First-principles data

* α-Al2O3 (R-3c), Cl on O's site next to a vacancy of Al, charge -1, spin 1/2, about C1 symmetry, nucleus: Al with 6 O at 1.82 to 2.00 Å, 1.88 Å from the atom with the most spin: DFT-HSE06 quadrupole coupling eQVzz/h of ²⁷Al -2.55 MHz, field-gradient asymmetry η 0.84, net spin on the atom (in its Voronoi cell) -0.004 electrons, net s spin on the atom (in its PAW sphere) -0.002 electrons, net p spin on the atom (in its PAW sphere) -0.004 electrons
* w-AlN, Ge(N) defect, charge 0, spin 1/2, about C1 symmetry, nucleus: Al with 3 N at 1.85 to 1.89 Å and 1 Ge at 2.27 Å, 2.27 Å from the atom with the most spin: DFT-HSE06 quadrupole coupling eQVzz/h of ²⁷Al 5.38 MHz, field-gradient asymmetry η 0.79, net spin on the atom (in its Voronoi cell) 0.096 electrons, net s spin on the atom (in its PAW sphere) 0.009 electrons, net p spin on the atom (in its PAW sphere) 0.031 electrons, net d spin on the atom (in its PAW sphere) 0.011 electrons